Computed values

r2SCAN's bands fitted to HSE06's (without spin-orbit coupling) predicts that TaRe5Te8 (space group P1) (temperature: 600, bands: hse06, doping: 19) has a band gap of the bands used, in HSE06, negative for an overlap of 1.00 eV.